First-principles data

amorphous InGaZnO_x (In/Ga/Zn molar ratio 4/1/1), O atom (bonded to 3 In and 1 Zn at 1.99 to 2.34 Å), non-defective cell, melt-quench realization 6
functional: HSE06 on r2SCAN geometries
remark: such values missed their lab check; a learned potential made the glass
¹⁷O C_Q: 2.64 MHz

NbSi2 (P6222), Mg migration by the vacancy mechanism, on Si's site, paired with a vacancy of Si
functional: PBEsol on r2SCAN geometries
remark: the same calculation in r2SCAN missed its lab check
Q at fixed vacancy concentration: 0.79 eV

amorphous InGaZnO_x (In/Ga/Zn molar ratio 1/2/1), O atom (bonded to 1 In and 2 Ga; 3.32 Å from the defect) at interstitial H (charge -1; as a hydroxyl; nearest metals In at 2.6 Å, In at 2.6 Å, Ga at 2.7 Å, Ga at 2.8 Å and Ga at 3.0 Å)
functional: r2SCAN
remark: such values missed their lab check; a learned potential made the glass; metals trap two of the electrons, and in HSE06 such forms are almost never as stable as charge +1; includes a lasting rearrangement of the glass
¹⁷O C_Q: 5.02 MHz
asymmetry parameter η of the electric field gradient tensor: 0.48

bixbyite In$_{2}$O$_{3}$, N incorporated on the O sublattice complexed with a vacant In site, charge +1, spin 1/2, on the In site with 6 O at a mean 2.19 Å, about C1 symmetry, nucleus: In with 5 O at 2.08 to 2.22 Å, 3.43 Å from the atom with the most spin
functional: r2SCAN on HSE06 geometries
remark: this charge is never the stable one; the isotropic part lacks core polarization
indium-115 isotropic HFC constant: 20.7 MHz
b(¹¹⁵In) (A∥ = a + 2b): 1.33 MHz